DFT results

Within r²SCAN, orthorhombic Ti₃Se₄ [No. 65] (spin polarisation off) is found to have an energy of formation of -1.25 eV/atom.
Within r²SCAN, cubic Ti₆PtAu [No. 200] is found to have an energy of formation of -0.54 eV/atom.
Within r²SCAN+rVV10, orthorhombic Al₅Sb₃Te₃ [No. 25] is found to have an energy of formation of -0.36 eV/atom.
monoclinic P (phosphorus) [No. 12] was studied in r²SCAN+rVV10, where its energy of formation equals 0.17 eV/atom. When P (red) is measured, the formation enthalpy is -17.4 kJ/mol (298 K).
Within r²SCAN, orthorhombic Mn₂Be₃B₂ [No. 65] is found to have an energy of formation of -0.18 eV/atom.
Within r²SCAN, tetragonal ZnGa₂SiP₄ [No. 121] is found to have an energy of formation of -0.46 eV/atom.
Within r²SCAN, orthorhombic PuCu₄Al [No. 65] is found to have an energy of formation of -0.21 eV/atom.
Within HSE06, B3 aluminium phosphide is found to have an energy of formation of -0.74 eV/atom. Measurements on AlP (F-43m) find a formation enthalpy of -166.5 kJ/mol (single crystal, 298 K).